Compound, Symmetry, System, Method, Mean atomic volume [Å³/atom]
Cu4 Pd1 Ta1, No. 216, -, TM, 12.7
Cd6Te5Se, Cm, -, HSE06, 34.2
CaLaPdZn2, Imm2, +2.4% biaxial strain in the (100) plane, SevenNet-l3i5 (machine-learned potential), 23.8
Pb4 S1 Se1 Te2, No. 156, -, HSE06, 39.0